{"formula": "Fe6Co6PtNi", "sg": "P4mm", "xc": "PET-OMat-S (machine-learned potential)", "E_form [eV per atom]": -0.04}
{"formula": "HfSn2STe4Se", "case": "sheet", "xc": "PBEsol", "E_form [eV per atom]": -0.40}
{"formula": "orthorhombic Ba2Hf2SiCl5", "sg": "Immm", "xc": "PBEsol", "E_form [eV per atom]": -1.57}
{"formula": "hexagonal Zr10Al3P3", "sg": "P-62m", "xc": "PBE", "E_form [eV per atom]": -0.76}